| Crystal | Symmetry | System | Theory | Remark | Result | lab value |
|---|---|---|---|---|---|---|
| 800 °C-annealed GaN with an AlN content of 15% and magnesium doping of 10^16.7 cm⁻³ (growth conditions: 1050 °C, anion share 0.9, 10^−2 bar hydrogen) | - | - | VASP (PBEsol) | hydrogen from H2 or its compound with the anion, whichever gives it the lower chemical potential | acceptor level E$_{A}$ 0.223 eV | - |
| Mg solute in Al at T = 245 °C | - | - | PBEsol barriers and modes in the five-frequency model | - | log10 of the impurity diffusion coefficient in cm² s⁻¹ -14.42 | - |
| CuAu-ordered CuAlS$_{2}$ (001) surface | - | against: water | band alignment (HSE06, as a correction to r2SCAN+rVV10) | - | HER driving force of conduction-band electrons at pH 7 from HSE06 1.49 eV; band-edge overpotential for oxygen evolution χ(O₂) at pH 7 (HSE06) 0.21 eV; HSE06 limiting driving force for water splitting at pH 7 on the most stable surface 0.21 eV | - |
| monoclinic BiThI$_{7}$ | C2/m | Pb$_{Bi}$ | r2SCAN+rVV10, against HSE06's band edges | - | defect donor level below the conduction band edge 2.93 eV; acceptor level above the VBM 0.70 eV; deepest defect level measured from the nearest band edge 0.70 eV | - |
| β-ZrSi (001) surface | Cmcm | - | DFT-PBE | - | WF 3.56 eV | - |
| tetragonal PdPt$_{4}$Si | I4/mcm | - | DFT-r2SCAN | - | volume 14.8 Å3/atom | - |
| hexagonal VSi$_{2}$ | - | - | DFT-r2SCAN | - | crystallographic density D$_{x}$ 4.75 g/cm^3; E$_{hull}$ (compound itself excluded from the hull) -115 meV atom⁻¹; cohesive energy (E$_{coh}$) 5.13 eV atom⁻¹; D(E$_{F}$) 0.52 per eV per atom | density = 4.63 g/cm³ (C40) |
| orthorhombic InOCl | Pmmn | - | HSE06+D3 | - | total magnetic moment per atom 0.00 μ_B/atom | - |
| SiO$_{2}$ with the LAU topology and 0 CH$_{2}$ bridges | - | - | r2SCAN-D4 | - | volumetric elastic modulus 38.6 GPa; E$_{b}$(H$_{2}$O) 33.7 kJ/mol | - |
| rhombohedral Na$_{4}$TeI$_{2}$ (0001) surface | R$\bar{3}$m | - | r2SCAN+rVV10 | - | surface energy σ 0.10 J m-2 | - |
| rhombohedral Nd$_{2}$BeTiO$_{6}$ | R$\bar{3}$ | - | DFT-HSE06 | 4f levels left out | calculated band gap E$_{g}$ 4.74 eV | - |
| TbNi2B6 | Cmmm | interstitial H | DFT-r2SCAN | 4f moments left out | E$_{b}$ of one added H atom -0.96 eV; change in cell volume induced by one extra hydrogen atom 2.2 Å^3; change in total magnetization of the cell upon insertion of one H atom 0.00 μB | - |